First-principles data

Q: What does r2SCAN+rVV10 give for the band of the antisymmetric C-H stretch of CH3 bonded to N (the higher in wavenumber of 2 such; 3 modes per cell) at the reacting site before the step O-Hf(C5H5)(NMe2)2* → O-HfH(C5H5)(NMe2)* + MeN=CH2 (earlier: HfCp(NMe2)3 binds at O-H and loses NMe2 as HNMe2) on (101) surface of α-cristobalite SiO2 with 4.9 Q³ silanols/nm² (computational cell 1.6 nm² in area) (remark: not checked against measurements)?
A: The infrared band strength per cell for out-of-plane polarisation is 5.0 km/mol.

Q: What does PBEsol give for the band of the bend of SiH bonded to three Si (mixed with the wag of PH2 bonded to Si; 7 modes per cell) at the reacting site after the step PH3(g) → PH2* + H* (at two bonded surface atoms (bare Si and bare Si)) on H-terminated Si(110) (apart from the reaction site) (computational cell 1.3 nm² in area) (remark: not checked against measurements; the product may have lower forms)?
A: The infrared band strength per cell for out-of-plane polarisation is 3.8 km/mol.